[r²SCAN] intermetallic Ca3Pt2Au in Cmmm, #65: color coordinate L* = 87, CIE a* = -2, CIE 1976 b* coordinate = 11, chroma (C*ab) = 11
[r²SCAN] intermetallic Pd5AgAu4 in P4/mmm, #123: color coordinate L* = 80, CIE a* = 1, CIE 1976 b* coordinate = 6, chroma (C*ab) = 6
[r²SCAN] barium indium germanide Ba2In7Ge in P-4m2, #115: color coordinate L* = 81, CIE a* = 1, CIE 1976 b* coordinate = -3, chroma (C*ab) = 4
[r²SCAN] intermetallic Pd4Cu3In in P4/mmm, #123: color coordinate L* = 82, CIE a* = 0.00, CIE 1976 b* coordinate = 5, chroma (C*ab) = 5
[r²SCAN] Pd8CuP2 in C2/m: color coordinate L* = 80, CIE a* = 0.00, CIE 1976 b* coordinate = 3, chroma (C*ab) = 3
[r2SCAN+rVV10] Cu3TiTe4 in P-43m: color coordinate L* = 70, CIE a* = -4, CIE 1976 b* coordinate = 9, chroma (C*ab) = 10
[r²SCAN] intermetallic CaMg14Hf in P4/mmm, #123: color coordinate L* = 90, CIE a* = 1, CIE 1976 b* coordinate = -1, chroma (C*ab) = 1
[r²SCAN] magnesium zirconium ruthenium boride MgZr2Ru5B2 in P4/mbm, #127: color coordinate L* = 74, CIE a* = 2, CIE 1976 b* coordinate = -2, chroma (C*ab) = 3
[r²SCAN] intermetallic Ag2Zn in P-3m1, #164: color coordinate L* = 92, CIE a* = 2, CIE 1976 b* coordinate = 8, chroma (C*ab) = 8
[r²SCAN] AgIn2Al in R3m: color coordinate L* = 93, CIE a* = -1, CIE 1976 b* coordinate = -1, chroma (C*ab) = 1
[r²SCAN] intermetallic Ca2Pt4ZnSn3 in P-4m2, #115: color coordinate L* = 80, CIE a* = 1, CIE 1976 b* coordinate = 12, chroma (C*ab) = 12
[r²SCAN] CeCm4O10 in I4/mmm, #139: color coordinate L* = 52, CIE a* = -6, CIE 1976 b* coordinate = 6, chroma (C*ab) = 9
[r²SCAN] intermetallic WPd4Pt in P2/m, #10: color coordinate L* = 86, CIE a* = 1, CIE 1976 b* coordinate = 1, chroma (C*ab) = 1
[r²SCAN] intermetallic PdIn2Ga3 in P6_3/mmc, #194: color coordinate L* = 93, CIE a* = -1, CIE 1976 b* coordinate = 2, chroma (C*ab) = 2
[r²SCAN] ruthenium platinum phosphide RuPtP in Pnma, #62: color coordinate L* = 77, CIE a* = 1, CIE 1976 b* coordinate = 8, chroma (C*ab) = 8
[r²SCAN] intermetallic Sr2NiPtZn6 in Fm-3m, #225: color coordinate L* = 69, CIE a* = 6, CIE 1976 b* coordinate = -8, chroma (C*ab) = 10
[r²SCAN] intermetallic ScTa4Mn5 in P4/mmm, #123: color coordinate L* = 78, CIE a* = 2, CIE 1976 b* coordinate = 0.00, chroma (C*ab) = 2
[r²SCAN] LuNiSi3 in Cmmm: color coordinate L* = 76, CIE a* = 0.00, CIE 1976 b* coordinate = 0.00, chroma (C*ab) = 0.00
[r²SCAN] intermetallic MgPd4Ag4 in I4/mmm, #139: color coordinate L* = 79, CIE a* = 0.00, CIE 1976 b* coordinate = 6, chroma (C*ab) = 6
[r²SCAN] CaLaNi6Pd2B2 in P6/mmm, #191: color coordinate L* = 78, CIE a* = 2, CIE 1976 b* coordinate = 3, chroma (C*ab) = 4
[r²SCAN] intermetallic Ir3Zn8 in C2/m, #12: color coordinate L* = 75, CIE a* = 0.00, CIE 1976 b* coordinate = 7, chroma (C*ab) = 7
[r2SCAN+rVV10] silver gold selenide AgAuSe4 in P2_1/m, #11: color coordinate L* = 74, CIE a* = -2, CIE 1976 b* coordinate = -1, chroma (C*ab) = 2
[r²SCAN] intermetallic Sc6Cu5Al in Cmmm, #65: color coordinate L* = 70, CIE a* = 4, CIE 1976 b* coordinate = 4, chroma (C*ab) = 5
[r²SCAN] Ag2ZnAl2 in C2/c: color coordinate L* = 88, CIE a* = 0.00, CIE 1976 b* coordinate = -2, chroma (C*ab) = 2
[r²SCAN] intermetallic Co2RhGa4 in I4/mmm, #139: color coordinate L* = 77, CIE a* = 1, CIE 1976 b* coordinate = 3, chroma (C*ab) = 3
[r²SCAN] intermetallic Sc2IrPt in P4/mmm, #123: color coordinate L* = 76, CIE a* = 4, CIE 1976 b* coordinate = 28, chroma (C*ab) = 28
[r²SCAN] Pt4B in P4/nmm: color coordinate L* = 83, CIE a* = 2, CIE 1976 b* coordinate = 5, chroma (C*ab) = 5
[r²SCAN] intermetallic Ag2Au2Sn in P4/mbm, #127: color coordinate L* = 90, CIE a* = 0.00, CIE 1976 b* coordinate = 5, chroma (C*ab) = 5
[r²SCAN] scandium cobalt ruthenium silicide ScCoRuSi in F-43m, #216: color coordinate L* = 72, CIE a* = 10, CIE 1976 b* coordinate = 0.00, chroma (C*ab) = 10
[r²SCAN] intermetallic LaRh4Bi in F-43m, #216: color coordinate L* = 84, CIE a* = 0.00, CIE 1976 b* coordinate = 11, chroma (C*ab) = 11
[r²SCAN] intermetallic La2Pd5Pt in Pbam, #55: color coordinate L* = 77, CIE a* = -1, CIE 1976 b* coordinate = 0.00, chroma (C*ab) = 1
[r²SCAN] intermetallic Li3Mg4Cu in P4/mmm, #123: color coordinate L* = 89, CIE a* = 3, CIE 1976 b* coordinate = 2, chroma (C*ab) = 3